Calculated properties

the rhodium (111) surface with adsorbed O from an O2 exposure of 1.5 × 10⁻⁶ Torr·s at 200 K was studied in PET-MAD (a learned potential), where its adsorption energy of the last-adsorbed oxygen atoms equals -2.50 eV and its mean E_ad of atomic oxygen equals -2.70 eV.

the Se_Ge defect at film site 34 of the a-Ti0.50(Si,Ge)0.50/Si0.5Ge0.5 contact (coordinated by 7 Ti and 1 Ge, wide sample 10) was studied in PET-MAD (a learned potential, unrelaxed), where its segregation energy relative to the bulk equals -2.20 eV.

Within HSE06 (VASP, on a learned potential's structure), the Si hop in a-SiO2 (model G, path 42 across Si⁴⁺–O–Si⁴⁺, θ(Si–O–Si) = 152°) is found to have a net energy change on hopping of 0.322 eV and an E_m of 3.40 eV.

Within a tunnelling model on r²SCAN (VASP, relaxed), As for Si in plane 5 (site 3, with 4 Si as neighbours) at a contact of amorphous Ti0.50Si0.50 on Si, wide sample 2 is found to have a log₁₀[ρ_c/(Ω cm²)] of -9.49.

Within the mean of r²SCAN and BEEF-vdW, the ruthenium (0001) surface with adsorbed O from an O2 exposure of 1000 × 10⁻⁶ Torr·s at 250 K is found to have an adsorption energy of the last-adsorbed oxygen atoms of -1.43 eV and a mean E_ad of atomic oxygen of -2.29 eV.

free (HO)3Si-OSiH3 was studied in CCSD(T) at the basis limit, where its Si–O BDE equals 6.300 eV, its energy of reaction with atomic F equals -0.891 eV and its energy of reaction with the CF radical equals -1.767 eV.

Within PET-MAD (a learned potential), the Mo Σ17(334) grain boundary is found to have a grain boundary energy (GBE) of 1.80 J m⁻² and a grain-boundary free volume of 0.150 Å.

N hopping along C(for Si⁴⁺)-O-Si⁴⁺ in amorphous SiO2, model A (across 1: Si-O-Si 119°) was studied in r²SCAN (VASP, relaxed), where its energy of formation relative to the atom in the silicon crystal equals 1.53 eV, its net energy change on hopping equals 0.809 eV and its E_m equals 2.36 eV.

the antimony atom replacing silicon at film site 1, with 2 titanium and 4 silicon neighbours, in wide sample 4 of an amorphous Ti0.50Si0.50 contact to silicon was studied in PET-MAD (a learned potential, unrelaxed), where its segregation energy relative to the bulk equals 0.0672 eV.

Within PET-MAD (a learned potential), chemisorbed O on 1 ML of Re on Cu-covered Pd(111) strained by -4% is found to have an adsorption energy E_ads of O at 1/4 monolayer of -4.86 eV, a ΔE_ads(O, 1/4 → 1/2 ML) of -4.15 eV, an adsorption energy E_ads of the O added between 1/2 and 1 ML of -3.94 eV and a surface-normal vibrational wavenumber of O at 1/4 ML of 558 cm-1.

O hopping along Si¹⁺-CH2(for O)-Si³⁺ at a Si(001)/SiO2 interface, model B (across 31: Si-O-Si 167°) at +7.0% strain was studied in PET-MAD (a learned potential), where its net energy change on hopping equals -0.446 eV and its E_m equals 2.83 eV.

Within OrbMol (a learned potential, on PBE0 structures), the insertion of AlF into H3Si-SiH2OH is found to have a Δ_rE of -36.70 kJ mol⁻¹ and an E_T − E_S of the attacking species of 70.23 kJ mol⁻¹.

Within HSE06 (our DFT code), O/Cu(111) at +10% strain is found to have an adsorption energy E_ads of O at 1/4 monolayer of -1.39 eV, a ΔE_ads(O, 1/4 → 1/2 ML) of -0.595 eV, an adsorption energy E_ads of the O added between 1/2 and 1 ML of 0.912 eV and a work function change at 1/4 ML of 0.62 eV.

oxygen on a monolayer of Pt on Ir(111), after 300 L of O2 at 250 K was studied in kinetic Monte Carlo on PET-MAD (a learned potential), where its surface coverage of O atoms equals 0.51 ML.

AlF insertion into H3Sn-PH2 was studied in HSE06 (PySCF, basis: jun-cc-pV(Q+d)Z), where its binding energy E_b of the complex equals 8.99 kJ mol⁻¹, its energy of the insertion transition state relative to the free reactants equals 54.84 kJ mol⁻¹ and its Δ_rE equals -106.81 kJ mol⁻¹.

the S-doped W Σ13(510) grain boundary (configuration 2, interstitial site 2) was studied in r²SCAN, where its GB segregation energy E_seg per defect equals -4.30 eV, its grain-boundary free volume equals 0.546 Å and its specific resistance equals 1.160 fΩ m².

Ru (10-12) GB with C_i (site 2) + S_Ru (tight site) was studied in PET-MAD (a learned potential, grain ang: 18, relaxed ang: 13), where its GB segregation energy E_seg per defect equals -0.663 eV and its grain-boundary free volume equals 0.961 Å.

Within CCSD(T) (Psi4, basis: jun-cc-pV(T+d)Z), the insertion of InH into the ClH2Si–Cl bond is found to have an energy of the insertion transition state relative to the free reactants of 67.37 kJ mol⁻¹ and a Δ_rE of -44.31 kJ mol⁻¹.

Within HSE06, C migration along the CH2–Si⁴⁺–CH2 path (each CH2 replacing O) at the Si(110)/SiO2 interface (model D, around site 29, Si–O–Si angles of 158° and 144°) is found to have a net energy change on hopping of -0.220 eV and an E_m of 3.60 eV.

Within r²SCAN, a Σ19(116) grain boundary in Cu, second form, with C in hole 3 and C for its roomy atom and its tight atom taken out is found to have a GB segregation energy E_seg per defect of -1.27 eV, a grain boundary energy (GBE) of -0.24 J m⁻², a grain-boundary free volume of 0.687 Å and a specific resistance of 0.3759 fΩ m².

Within PET-MAD (a learned potential), O/Be(0001) at +9% strain is found to have an adsorption energy E_ads of O at 1/4 monolayer of -5.47 eV, a ΔE_ads(O, 1/4 → 1/2 ML) of -6.03 eV, an adsorption energy E_ads of the O added between 1/2 and 1 ML of -6.32 eV and a surface-normal vibrational wavenumber of O at 1/4 ML of 325 cm-1.

Within HSE06 (VASP), oxygen on a monolayer of Ni on Cu(111) at -2% strain is found to have an adsorption energy E_ads of O at 1/4 monolayer of -2.34 eV, a ΔE_ads(O, 1/4 → 1/2 ML) of -1.38 eV, an adsorption energy E_ads of the O added between 1/2 and 1 ML of 0.762 eV and a work function change at 1/4 ML of 0.78 eV.

the Ru (20-21) grain boundary with substitutional C at the tight site was studied in r²SCAN, where its GB segregation energy E_seg per defect equals -0.0354 eV, its grain boundary energy (GBE) equals 0.991 J m⁻², its grain-boundary free volume equals 0.440 Å and its specific resistance equals 0.7603 fΩ m².

B_Si at the a-Ti0.50Si0.50/Si contact (plane 3, site 1, 4 Si neighbours, sample 28) was studied in a tunnelling model on r²SCAN (our DFT code, unrelaxed), where its log₁₀[ρ_c/(Ω cm²)] equals -9.21.